* glassy Nb0.61La0.17Ti0.12Si0.1O2.22: r²SCAN+rVV10 (remark: a learned potential made the glass) isochoric specific heat capacity from harmonic phonons at 100 K 0.200 J/(g K), isochoric specific heat capacity from harmonic phonons at 150 K 0.299 J/(g K), isochoric specific heat capacity from harmonic phonons at 200 K 0.375 J/(g K), isochoric specific heat capacity from harmonic phonons at 250 K 0.432 J/(g K), isochoric specific heat capacity from harmonic phonons at room temperature 0.476 J/(g K), isochoric specific heat capacity from harmonic phonons at 400 K 0.533 J/(g K)
* glassy Ge0.16Si0.24Se0.16S0.44: r²SCAN+rVV10 (remark: a learned potential made the glass) isochoric specific heat capacity from harmonic phonons at 100 K 0.275 J/(g K), isochoric specific heat capacity from harmonic phonons at 150 K 0.358 J/(g K), isochoric specific heat capacity from harmonic phonons at 200 K 0.414 J/(g K), isochoric specific heat capacity from harmonic phonons at 250 K 0.451 J/(g K), isochoric specific heat capacity from harmonic phonons at room temperature 0.476 J/(g K), isochoric specific heat capacity from harmonic phonons at 400 K 0.506 J/(g K)
* melt-quenched amorphous Fe0.77Nb0.1B0.13: r2SCAN meta-GGA (remark: a learned potential made the glass) isochoric specific heat capacity from harmonic phonons at 100 K 0.227 J/(g K), isochoric specific heat capacity from harmonic phonons at 150 K 0.313 J/(g K), isochoric specific heat capacity from harmonic phonons at 200 K 0.361 J/(g K), isochoric specific heat capacity from harmonic phonons at 250 K 0.390 J/(g K), isochoric specific heat capacity from harmonic phonons at room temperature 0.409 J/(g K), isochoric specific heat capacity from harmonic phonons at 400 K 0.429 J/(g K)
* glassy In0.19Si0.17Se0.64: r²SCAN+rVV10 (remark: a learned potential made the glass) isochoric specific heat capacity from harmonic phonons at 100 K 0.209 J/(g K), isochoric specific heat capacity from harmonic phonons at 150 K 0.252 J/(g K), isochoric specific heat capacity from harmonic phonons at 200 K 0.276 J/(g K), isochoric specific heat capacity from harmonic phonons at 250 K 0.290 J/(g K), isochoric specific heat capacity from harmonic phonons at room temperature 0.299 J/(g K), isochoric specific heat capacity from harmonic phonons at 400 K 0.309 J/(g K)
* amorphous Si49H24N15C12 at 2.322 g/cm³: r²SCAN+rVV10 (remark: a learned potential made the glass) isochoric specific heat capacity from harmonic phonons at 500 K 1.06 J/(g K), isochoric specific heat capacity from harmonic phonons at 600 K 1.13 J/(g K)
* melt-quenched amorphous W0.62Ta0.27Ni0.11: r2SCAN meta-GGA (remark: a learned potential made the glass; some cells are partly ordered) isochoric specific heat capacity from harmonic phonons at 500 K 0.145 J/(g K), isochoric specific heat capacity from harmonic phonons at 600 K 0.146 J/(g K)
* amorphous Zr52Ba33Hf15 oxide: r²SCAN+rVV10 (remark: a learned potential made the glass) isochoric specific heat capacity from harmonic phonons at 100 K 0.169 J/(g K), isochoric specific heat capacity from harmonic phonons at 150 K 0.242 J/(g K), isochoric specific heat capacity from harmonic phonons at 200 K 0.296 J/(g K), isochoric specific heat capacity from harmonic phonons at 250 K 0.335 J/(g K), isochoric specific heat capacity from harmonic phonons at room temperature 0.362 J/(g K), isochoric specific heat capacity from harmonic phonons at 400 K 0.396 J/(g K)
* glassy Ta0.58Ge0.25Zn0.09Al0.08O2.16: r²SCAN+rVV10 (remark: a learned potential made the glass) isochoric specific heat capacity from harmonic phonons at 100 K 0.148 J/(g K), isochoric specific heat capacity from harmonic phonons at 150 K 0.217 J/(g K), isochoric specific heat capacity from harmonic phonons at 200 K 0.271 J/(g K), isochoric specific heat capacity from harmonic phonons at 250 K 0.312 J/(g K), isochoric specific heat capacity from harmonic phonons at room temperature 0.344 J/(g K), isochoric specific heat capacity from harmonic phonons at 400 K 0.388 J/(g K)
* glassy aluminum hafnium oxynitride (Hf/(Al+Hf) = 0.17, N/(N+O) = 0.43): r²SCAN+rVV10 (remark: a learned potential made the glass) isochoric specific heat capacity from harmonic phonons at 100 K 0.157 J/(g K), isochoric specific heat capacity from harmonic phonons at 150 K 0.269 J/(g K), isochoric specific heat capacity from harmonic phonons at 200 K 0.370 J/(g K), isochoric specific heat capacity from harmonic phonons at 250 K 0.454 J/(g K), isochoric specific heat capacity from harmonic phonons at room temperature 0.520 J/(g K), isochoric specific heat capacity from harmonic phonons at 400 K 0.611 J/(g K)
* glassy Sb0.26Te0.74: r²SCAN+rVV10 (remark: a learned potential made the glass) isochoric specific heat capacity from harmonic phonons at 500 K 0.196 J/(g K), isochoric specific heat capacity from harmonic phonons at 600 K 0.197 J/(g K)
* glassy Zr0.31Cu0.27Mo0.26N0.16: r2SCAN meta-GGA (remark: a learned potential made the glass) isochoric specific heat capacity from harmonic phonons at 100 K 0.192 J/(g K), isochoric specific heat capacity from harmonic phonons at 150 K 0.248 J/(g K), isochoric specific heat capacity from harmonic phonons at 200 K 0.279 J/(g K), isochoric specific heat capacity from harmonic phonons at 250 K 0.297 J/(g K), isochoric specific heat capacity from harmonic phonons at room temperature 0.309 J/(g K), isochoric specific heat capacity from harmonic phonons at 400 K 0.323 J/(g K)
* glassy La0.5Nb0.24Zr0.21Hf0.05O1.87: r²SCAN+rVV10 (remark: a learned potential made the glass) isochoric specific heat capacity from harmonic phonons at 100 K 0.173 J/(g K), isochoric specific heat capacity from harmonic phonons at 150 K 0.252 J/(g K), isochoric specific heat capacity from harmonic phonons at 200 K 0.309 J/(g K), isochoric specific heat capacity from harmonic phonons at 250 K 0.350 J/(g K), isochoric specific heat capacity from harmonic phonons at room temperature 0.379 J/(g K), isochoric specific heat capacity from harmonic phonons at 400 K 0.415 J/(g K)
* glassy Al0.74B0.26O1.5: r²SCAN+rVV10 (remark: a learned potential made the glass) isochoric specific heat capacity from harmonic phonons at 100 K 0.232 J/(g K), isochoric specific heat capacity from harmonic phonons at 150 K 0.406 J/(g K), isochoric specific heat capacity from harmonic phonons at 200 K 0.563 J/(g K), isochoric specific heat capacity from harmonic phonons at 250 K 0.695 J/(g K), isochoric specific heat capacity from harmonic phonons at room temperature 0.803 J/(g K), isochoric specific heat capacity from harmonic phonons at 400 K 0.960 J/(g K)
* glassy As0.28Sb0.32S0.4: r²SCAN+rVV10 (remark: a learned potential made the glass) isochoric specific heat capacity from harmonic phonons at 500 K 0.334 J/(g K), isochoric specific heat capacity from harmonic phonons at 600 K 0.337 J/(g K)
* amorphous Zr50Ti36Bi14 oxide: r²SCAN+rVV10 (remark: a learned potential made the glass) isochoric specific heat capacity from harmonic phonons at 500 K 0.533 J/(g K), isochoric specific heat capacity from harmonic phonons at 600 K 0.550 J/(g K)
* glassy La0.47Al0.28Hf0.25O1.63: r²SCAN+rVV10 (remark: a learned potential made the glass) isochoric specific heat capacity from harmonic phonons at 500 K 0.410 J/(g K), isochoric specific heat capacity from harmonic phonons at 600 K 0.423 J/(g K)
* glassy Sn0.49In0.31Al0.2O1.75: r²SCAN+rVV10 (remark: a learned potential made the glass) isochoric specific heat capacity from harmonic phonons at 100 K 0.163 J/(g K), isochoric specific heat capacity from harmonic phonons at 150 K 0.246 J/(g K), isochoric specific heat capacity from harmonic phonons at 200 K 0.312 J/(g K), isochoric specific heat capacity from harmonic phonons at 250 K 0.363 J/(g K), isochoric specific heat capacity from harmonic phonons at room temperature 0.400 J/(g K), isochoric specific heat capacity from harmonic phonons at 400 K 0.449 J/(g K)
* amorphous Si95H5 at 2.381 g/cm³: r²SCAN+rVV10 (remark: a learned potential made the glass) isochoric specific heat capacity from harmonic phonons at 100 K 0.295 J/(g K), isochoric specific heat capacity from harmonic phonons at 150 K 0.458 J/(g K), isochoric specific heat capacity from harmonic phonons at 200 K 0.583 J/(g K), isochoric specific heat capacity from harmonic phonons at 250 K 0.670 J/(g K), isochoric specific heat capacity from harmonic phonons at room temperature 0.730 J/(g K), isochoric specific heat capacity from harmonic phonons at 400 K 0.803 J/(g K)
* glassy Al0.66Y0.34O1.5: r²SCAN+rVV10 (remark: a learned potential made the glass) isochoric specific heat capacity from harmonic phonons at 500 K 0.743 J/(g K), isochoric specific heat capacity from harmonic phonons at 600 K 0.776 J/(g K)
* glassy carbon-hydrogen (91 at.% C and 9 at.% H, 3.464 g/cc): r²SCAN+rVV10 (remark: a learned potential made the glass; the glass is under strong stress) isochoric specific heat capacity from harmonic phonons at 500 K 1.16 J/(g K), isochoric specific heat capacity from harmonic phonons at 600 K 1.37 J/(g K)
* glassy Ge0.24Sb0.37Se0.39: r²SCAN+rVV10 (remark: a learned potential made the glass) isochoric specific heat capacity from harmonic phonons at 500 K 0.263 J/(g K), isochoric specific heat capacity from harmonic phonons at 600 K 0.265 J/(g K)
* amorphous 90.3SiO2-7.2TiO2-2.6Al2O3 (mol%): r²SCAN+rVV10 (remark: a learned potential made the glass) isochoric specific heat capacity from harmonic phonons at 500 K 0.957 J/(g K), isochoric specific heat capacity from harmonic phonons at 600 K 1.02 J/(g K)
* melt-quenched amorphous Fe0.39Co0.28B0.33: r2SCAN meta-GGA (remark: a learned potential made the glass) isochoric specific heat capacity from harmonic phonons at 100 K 0.218 J/(g K), isochoric specific heat capacity from harmonic phonons at 150 K 0.326 J/(g K), isochoric specific heat capacity from harmonic phonons at 200 K 0.399 J/(g K), isochoric specific heat capacity from harmonic phonons at 250 K 0.448 J/(g K), isochoric specific heat capacity from harmonic phonons at room temperature 0.481 J/(g K), isochoric specific heat capacity from harmonic phonons at 400 K 0.523 J/(g K)
* amorphous Si70Ca24Ba6 oxynitride with 68% N: r²SCAN+rVV10 (remark: a learned potential made the glass) isochoric specific heat capacity from harmonic phonons at 100 K 0.217 J/(g K), isochoric specific heat capacity from harmonic phonons at 150 K 0.348 J/(g K), isochoric specific heat capacity from harmonic phonons at 200 K 0.460 J/(g K), isochoric specific heat capacity from harmonic phonons at 250 K 0.554 J/(g K), isochoric specific heat capacity from harmonic phonons at room temperature 0.631 J/(g K), isochoric specific heat capacity from harmonic phonons at 400 K 0.743 J/(g K)